First-principles data

formula, system, theory, remark, calculated pre-reaction bandgap of the thin slab with surface states [eV], HOMO level of the slab before the etch step (E_vac = 0) [eV], vacuum-referenced lowest unoccupied eigenvalue of the slab prior to the step [eV]
β-phase Si3N4 (0001) surface functionalized with OH at 6.0 groups/nm² and NH at 6.0 groups/nm², "etch step (*N)2Si(OH)2 + H2O(g) → (*N)Si(OH)3 + *NH (H2O breaking the Si-N back bond, with a neighbouring group of the surface as the proton's relay; once the site has reacted with 1 H2O; the site also has a dative bond to *NH2), 1.50 nm² cell", HSE06-D3(BJ)//r2SCAN+rVV10, "one edge is a state of the slab's back; the surface is metastable, as it has a lower form", 5.02, -7.06, -2.04